DFT results

r2SCAN run on P21/c monoclinic phase of HfO2 with Ti dopants occupying 6.25% of cation sites, -2% biaxial strain relative to the polar phase's (111) plane, lowest-energy orientation for this phase, one Hf30Ti2O64 SQS cell (remark: not checked against measurements; the monoclinic phase is strongly distorted) finished: shortest edge of the pseudocubic cell = 5.018 Å, middle edge of the pseudocubic cell = 5.136 Å, longest edge of the pseudocubic cell = 5.352 Å
r2SCAN+rVV10 run on non-polar orthorhombic (Pbcn) HfO2, clamped to the polar phase's (011) plane at +1% biaxial strain, in its own lowest orientation (remark: not checked against measurements) finished: shortest edge of the pseudocubic cell = 4.862 Å, middle edge of the pseudocubic cell = 5.283 Å, longest edge of the pseudocubic cell = 5.561 Å
PBEsol run on non-polar orthorhombic (Pbcn) HfO2 with La on 6.25% of the cation sites, Al on 6.25% of the cation sites and compensating vacancies on 3.12% of the O sites, stress-free, one quasi-random Hf28La2Al2O62 cell (remark: not checked against measurements) finished: shortest edge of the pseudocubic cell = 4.946 Å, middle edge of the pseudocubic cell = 5.201 Å, longest edge of the pseudocubic cell = 5.637 Å
HSE06 run on Hf0.5Zr0.5O2 with the monoclinic P21/c structure and dual cation substitution by In (6.25%) and Ta (6.25%), fully relaxed, single Hf14Zr14In2Ta2O64 SQS (remark: not checked against measurements) finished: shortest edge of the pseudocubic cell = 5.134 Å, middle edge of the pseudocubic cell = 5.177 Å, longest edge of the pseudocubic cell = 5.313 Å
LDA run on tetragonal (P42/nmc) ZrO2 with Si on 6.25% of the cation sites and Ti on 6.25% of the cation sites, stress-free, one quasi-random Zr28Si2Ti2O64 cell (remark: not checked against measurements) finished: shortest edge of the pseudocubic cell = 4.992 Å, middle edge of the pseudocubic cell = 5.008 Å, longest edge of the pseudocubic cell = 5.133 Å
r2SCAN run on antipolar orthorhombic (Pbca) HfO2 with Ce on 12.5% of the cation sites, with the dopants clustered on neighbouring sites, stress-free, Hf28Ce4O64 cell finished: shortest edge of the pseudocubic cell = 5.067 Å, middle edge of the pseudocubic cell = 5.120 Å, longest edge of the pseudocubic cell = 5.267 Å
HSE06 run on ZrO2 with the monoclinic P21/c structure and dual cation substitution by La (3.12%) and Ta (3.12%), fully relaxed, single Zr30LaTaO64 SQS (remark: not checked against measurements) finished: shortest edge of the pseudocubic cell = 5.167 Å, middle edge of the pseudocubic cell = 5.207 Å, longest edge of the pseudocubic cell = 5.340 Å
r2SCAN+rVV10 run on Hf0.5Zr0.5O2 in the monoclinic P21/c phase, Nb substituting on 6.25% of cation sites and N on 3.12% of anion sites, fully relaxed, single Hf15Zr15Nb2O62N2 SQS (remark: not checked against measurements) finished: shortest edge of the pseudocubic cell = 5.106 Å, middle edge of the pseudocubic cell = 5.190 Å, longest edge of the pseudocubic cell = 5.289 Å
r2SCAN+rVV10 run on HfO2 with the monoclinic P21/c structure and dual cation substitution by Sc (9.38%) and P (9.38%), fully relaxed, single Hf26Sc3P3O64 SQS (remark: not checked against measurements) finished: shortest edge of the pseudocubic cell = 5.083 Å, middle edge of the pseudocubic cell = 5.123 Å, longest edge of the pseudocubic cell = 5.312 Å
LDA run on tetragonal (P42/nmc) HfO2 with Sr on 3.12% of the cation sites and compensating vacancies on 1.56% of the O sites, stress-free, one quasi-random Hf31SrO63 cell (remark: not checked against measurements; the tetragonal cell is distorted, and is tetragonal only on average) finished: shortest edge of the pseudocubic cell = 5.038 Å, middle edge of the pseudocubic cell = 5.039 Å, longest edge of the pseudocubic cell = 5.114 Å
LDA run on Mo-doped m-ZrO2 (space group P21/c), 6.25% Mo and 3.12% charge-compensating vacancies on the cation sites, fully relaxed, single Zr29Mo2O64 SQS (remark: not checked against measurements) finished: shortest edge of the pseudocubic cell = 5.073 Å, middle edge of the pseudocubic cell = 5.173 Å, longest edge of the pseudocubic cell = 5.205 Å
r2SCAN+rVV10 run on Ce-substituted Pca2₁ ZrO2, 6.25% of cation sites, +3% biaxial strain relative to the polar phase's (111) plane, lowest-energy orientation for this phase, one Zr30Ce2O64 SQS cell (remark: not checked against measurements) finished: shortest edge of the pseudocubic cell = 5.156 Å, middle edge of the pseudocubic cell = 5.159 Å, longest edge of the pseudocubic cell = 5.357 Å
PBEsol run on antipolar orthorhombic (Pbca) Hf0.5Zr0.5O2 with Si on 6.25% of the cation sites and uncompensated vacancies on 3.12% of the O sites, stress-free, one quasi-random Hf15Zr15Si2O62 cell (remark: not checked against measurements) finished: shortest edge of the pseudocubic cell = 5.000 Å, middle edge of the pseudocubic cell = 5.046 Å, longest edge of the pseudocubic cell = 5.208 Å
r2SCAN run on Si-substituted ZrO2 with the tetragonal P42/nmc structure and an Si cation fraction of 6.25%, -1% biaxial strain relative to the polar phase's (001) plane, lowest-energy orientation for this phase, one Zr30Si2O64 SQS cell (remark: not checked against measurements; the tetragonal cell is distorted, and is tetragonal only on average) finished: shortest edge of the pseudocubic cell = 5.009 Å, middle edge of the pseudocubic cell = 5.095 Å, longest edge of the pseudocubic cell = 5.275 Å
r2SCAN run on Sr-substituted m-phase ZrO2 (P21/c) with a Sr cation fraction of 3.12% and a compensating O-vacancy fraction of 1.56%, -3% biaxial strain relative to the polar phase's (001) plane, lowest-energy orientation for this phase, one Zr31SrO63 SQS cell (remark: not checked against measurements) finished: shortest edge of the pseudocubic cell = 4.925 Å, middle edge of the pseudocubic cell = 5.138 Å, longest edge of the pseudocubic cell = 5.453 Å
r2SCAN+rVV10 run on Y-doped antipolar orthorhombic Pbca Hf0.5Zr0.5O2 with 6.25% Y on the cation sites and 1.56% charge-compensating O vacancies on the O sites, +3% biaxial strain relative to the polar phase's (001) plane, lowest-energy orientation for this phase, one Hf15Zr15Y2O63 SQS cell (remark: not checked against measurements) finished: shortest edge of the pseudocubic cell = 4.911 Å, middle edge of the pseudocubic cell = 5.207 Å, longest edge of the pseudocubic cell = 5.420 Å
LDA run on Ca-substituted m-phase HfO2 (P21/c) with a Ca cation fraction of 6.25% and a compensating O-vacancy fraction of 3.12%, +2% biaxial strain relative to the polar phase's (111) plane, lowest-energy orientation for this phase, one Hf30Ca2O62 SQS cell (remark: not checked against measurements) finished: shortest edge of the pseudocubic cell = 4.920 Å, middle edge of the pseudocubic cell = 5.072 Å, longest edge of the pseudocubic cell = 5.259 Å
r2SCAN run on monoclinic (P21/c) HfO2 with La on 6.25% of the cation sites, compensating vacancies on 1.56% of the O sites and uncompensated vacancies on 3.12% of the O sites, stress-free, one quasi-random Hf30La2O61 cell (remark: not checked against measurements) finished: shortest edge of the pseudocubic cell = 5.120 Å, middle edge of the pseudocubic cell = 5.213 Å, longest edge of the pseudocubic cell = 5.292 Å
r2SCAN run on monoclinic (P21/c) Hf0.5Zr0.5O2 with Ba on 3.12% of the cation sites and compensating vacancies on 1.56% of the O sites, clamped to the polar phase's (001) plane at +3% biaxial strain, in its own lowest orientation, one quasi-random Zr16Hf15BaO63 cell (remark: not checked against measurements) finished: shortest edge of the pseudocubic cell = 5.123 Å, middle edge of the pseudocubic cell = 5.206 Å, longest edge of the pseudocubic cell = 5.447 Å
LDA run on Sc-doped antipolar orthorhombic Pbca Hf0.5Zr0.5O2 with 6.25% Sc on the cation sites and 1.56% charge-compensating O vacancies on the O sites, 0% biaxial strain relative to the polar phase's (001) plane, lowest-energy orientation for this phase, one Hf15Zr15Sc2O63 SQS cell (remark: not checked against measurements) finished: shortest edge of the pseudocubic cell = 4.978 Å, middle edge of the pseudocubic cell = 4.996 Å, longest edge of the pseudocubic cell = 5.187 Å
r2SCAN run on strontium-doped HfO2 in the polar Pca2_1 phase, Sr on 3.12% of cation sites with compensating V_O on 1.56% of O sites, +1% biaxial strain relative to the polar phase's (001) plane, lowest-energy orientation for this phase, one Hf31SrO63 SQS cell (remark: not checked against measurements) finished: shortest edge of the pseudocubic cell = 5.017 Å, middle edge of the pseudocubic cell = 5.086 Å, longest edge of the pseudocubic cell = 5.312 Å
PBEsol run on P42/nmc ZrO2 containing 12.5 cation% Y, 6.25 cation% Ti and compensating vacancies on 3.12% of O sites, fully relaxed, single Zr26Y4Ti2O62 SQS (remark: not checked against measurements) finished: shortest edge of the pseudocubic cell = 5.084 Å, middle edge of the pseudocubic cell = 5.116 Å, longest edge of the pseudocubic cell = 5.124 Å
r2SCAN run on Ga-doped tetragonal (P42/nmc) Hf0.5Zr0.5O2 with Ga on 12.5% of cation sites and compensating vacancies on 3.12% of O sites, -2% biaxial strain relative to the polar phase's (111) plane, lowest-energy orientation for this phase, one Hf14Zr14Ga4O62 SQS cell (remark: not checked against measurements; the tetragonal cell is distorted, and is tetragonal only on average) finished: shortest edge of the pseudocubic cell = 5.045 Å, middle edge of the pseudocubic cell = 5.075 Å, longest edge of the pseudocubic cell = 5.155 Å
r2SCAN run on ZrO2 + 6.25 at.% Ti (cation basis), orthorhombic Pbca, antipolar, +3% biaxial strain relative to the polar phase's (111) plane, lowest-energy orientation for this phase, one Zr30Ti2O64 SQS cell (remark: not checked against measurements) finished: shortest edge of the pseudocubic cell = 5.100 Å, middle edge of the pseudocubic cell = 5.144 Å, longest edge of the pseudocubic cell = 5.329 Å